First-principles data

amorphous InGaZnO4 (cooled at 3 K/ps), In atom (neighbours O at 2.12, 2.13, 2.14, 2.15, 2.27 and 2.32 Å; nearest metal Ga at 3.18 Å; 4.86 Å from the defect) at an O vacancy (charge +1; the missing O was bonded to 2 In and 1 Zn; nearest metals Zn at 1.9 Å, In at 2.0 Å, In at 2.0 Å, Ga at 3.3 Å and Zn at 3.6 Å)
functional: r2SCAN meta-GGA
remark: not checked against measurements; a learned potential made the glass; this method's Ga and In couplings were 30 to 70% too small in two measured radicals; the isotropic part lacks core polarization; this form is never the stable one in HSE06
isotropic ¹¹⁵In hyperfine coupling: 148 MHz
principal ¹¹⁵In hyperfine value (smallest in size): 143 MHz
principal ¹¹⁵In hyperfine value (middle in size): 143 MHz
principal ¹¹⁵In hyperfine value (largest in size): 157 MHz